DFT results

| Compound | System | Theory | Average length of the V–N bonds [Å] | Smallest intermolecular N–H separation [Å] | Smallest intermolecular C–H separation [Å] | Smallest intermolecular H–H separation [Å] |
|---|---|---|---|---|---|---|
| solid V(NMe2)4 | molecular crystal, space group P-1, 4 formula units per primitive cell | rev-vdW-DF2 | 1.877 | 2.52 | 2.78 | 2.25 |